Calculated properties

At the PBEsol level, the band of the antisymmetric Si-C stretch of CH3 bonded to Si (mixed with the rock of CH3 bonded to Si; one mode per cell) at the reacting site before the step O-SiMe3* + MgCp2 → O-Mg(C5H5)* + Si(C5H5)Me3 (earlier: SiMe3(NMe2) binds at O-H and loses NMe2 as HNMe2) on low-cristobalite SiO₂(101) (single-silanol coverage: 4.9 nm⁻²) (1.6 nm² cell) (remark: not checked against measurements; less sure, as it couples to atoms that were held; rough, from few k-points) shows an IR intensity per cell summed over both in-plane directions of 5.9 km/mol.